Simulation summary

optB88-vdW//r2SCAN+rVV10 gives the reaction Hf(NMe2)4 → Hf(NMe2)3* + NMe2* (Hf(NMe2)4 = tetrakis(dimethylamido)hafnium) at a full inhibitor layer of butanal (bound by butanal → C4H7O* + ½ H2; 5.4 per nm²) on bare platinum(111) (cell footprint 1.67 nm²) (remark: not checked against measurements; from a constrained structure, not a true saddle; the reference layer relaxed to a lower form) an apparent activation energy relative to the separated reactants of 3.29 eV, an activation barrier from the adsorbed state of 4.10 eV and a ΔE‡ shift of the TS level by the inhibitor (inhibited − uninhibited, best site on each) of 5.95 eV. transition-state theory on rev-vdW-DF2//r2SCAN+rVV10 gives tetrakis(dimethylamido)hafnium adsorbed on a full inhibitor layer of imidazole (bound by imidazole + OH* → C3H3N2* + H2O; 3.3 per nm²) on a-HfO$_{2}$ (6.7 OH/nm²) (cell footprint 1.19 nm², gas pressure set to 10 Pa) (remark: not checked against measurements; one patch of a glass that a learned potential made; with estimated vibrations) a log10 θ$_{mol}$,eq (fractional, non-reactive) at 250 °C of -6.6.